crystal & symmetry & method & result \\
\hline
Ba3Sr2CaS6 & #12 & r2SCAN+rVV10 & 46 component of the elastic stiffness tensor in Voigt notation 11.9 GPa \\
CaYAuTe3 & #11 & r2SCAN+rVV10 & 44 component of the elastic stiffness tensor in Voigt notation 19.0 GPa; 55 component of the elastic stiffness tensor in Voigt notation 15.0 GPa; 66 component of the elastic stiffness tensor in Voigt notation 28.2 GPa; 15 component of the elastic stiffness tensor in Voigt notation -3.8 GPa; 25 component of the elastic stiffness tensor in Voigt notation 1.0 GPa; 35 component of the elastic stiffness tensor in Voigt notation 0.3 GPa \\
Ta3AuC2 & #194 & DFT-r2SCAN & 11 component of the elastic stiffness tensor in Voigt notation 414 GPa; 12 component of the elastic stiffness tensor in Voigt notation 134 GPa; 13 component of the elastic stiffness tensor in Voigt notation 200 GPa; 33 component of the elastic stiffness tensor in Voigt notation 380 GPa; 44 component of the elastic stiffness tensor in Voigt notation 109 GPa \\
CuAg2In4 & C2/m & DFT-r2SCAN & 46 component of the elastic stiffness tensor in Voigt notation 0.0 GPa \\